Simulation summary

LaPd2Ga (101) (Pnma, no. 62) by DFT-r2SCAN -> electron work function 2.76 eV
L10 PdHg (101) by DFT-PBE -> electron work function 4.66 eV